Simulation summary

Calculations on N-site Te at the (111) ISF in cubic AlN (space group F4̄3m) (charge state +1) with r2SCAN (VASP) (remark: not checked against measurements; uncertain by about 0.02 eV from the potential step across the fault) yield a dopant segregation energy at the site closest to the fault plane, taken from the side of the polar fault with the lower dopant energy, negative values meaning segregation is favored of 0.617 eV and a minimum segregation energy over sites near the planar fault, for the side of the polar fault on which the defect has the lower energy, negative if bound to the fault of -0.250 eV. Calculations on Na interstitial at the (0001) I2 stacking fault in hexagonal CdSe (space group P6₃mc) (charge state +1) with PBEsol on rescaled r2SCAN geometries (VASP) (remark: not checked against measurements; uncertain by about 0.01 eV from the potential step across the fault) yield a minimum segregation energy over sites in the planar fault, for the side of the polar fault on which the defect has the lower energy, negative if bound to the fault of 0.264 eV and a minimum segregation energy over sites near the planar fault, for the side of the polar fault on which the defect has the lower energy, negative if bound to the fault of 0.005 eV. With HSE06 on r2SCAN geometries (VASP), we obtain for interstitial Na at the quadruple Shockley stacking fault (4,4) on (0001) in SiC (space group P63mc) (4H polytype, Zhdanov numbers counted towards the Si face, charge +1) (remark: not checked against measurements; uncertain by about 0.01 eV from the potential step across the fault) a segregation energy at the lowest site near the fault centre, negative if bound, from the lower-energy side of the polar fault of 0.126 eV. With rev-vdW-DF2, we obtain for Zr in place of one Co atom 3.0 Å below the Co/Si-terminated CoSi(100) surface (remark: this method missed its lab check on pure metals) a segregation energy E_seg with respect to the same type of site at a depth of 4.3 Å (negative if this site is favoured) of -1.23 eV. Calculations on Ca solute atom at an Pt lattice site, coherent TB on (111), in cubic Pt (space group Fm3̄m) with RPBE on r2SCAN geometries (remark: not checked against measurements) yield a segregation energy at the site closest to the fault plane (negative = bound) of -0.070 eV and a segregation energy at the lowest-energy site near the fault (negative = bound) of -0.138 eV.